{"formula": "LaAlO₃ in the amorphous state", "case": "reaction Al-O + HF → Al-F + H-O of one molecule with one Al-O bond, bare glass, at a typical 1.79 Å Al–O bond, attacked Al bonded to 4 O, leaving O to 2 Al and 1 La at 93° and 126° to the bond", "xc": "r2SCAN+rVV10", "remark": "a learned potential made the glass", "Bader effective charge of the Al being attacked [e]": 2.47, "Bader charge on the leaving O atom [e]": -1.63}